DFT results

Task: estimate the HSE06 result for Rh5RuY6 [Cmmm, #65] (remark: doubtful: it includes the strain energy of another functional's geometry).
Answer: enthalpy of formation -1.0 eV atom⁻¹

Q: What does PBEsol+DMFT give for a Mo atom occupying a Nb lattice site (Mo(Nb)) in NbZr3C2N2 [R-3m, #166] (sublattice concentration 1/4)?
A: The highest long-lived on-site d-electron moment in the paramagnetic (PM) phase is 0.125 Bohr magnetons and the largest instantaneous d-shell moment m_inst is 1.750 Bohr magnetons.

Q: What does PBEsol give for the (11-20) surface of CoPt3Ni3 [R3m] (4.0 Å film)?
A: The E_vac − E_F is 5.0 eV.

Task: estimate the PET-MAD-S 1.6 (machine-learned potential) result for BaCuGa2 [Cmcm] (remark: without LO-TO splitting).
Answer: highest phonon wavenumber at q = 0 (without LO–TO splitting) 215 1/cm